Calculated properties

Al₂In₃SbAs₄ in Cm was studied in PBEsol, where its volume per atom equals 27.0 Å³/atom.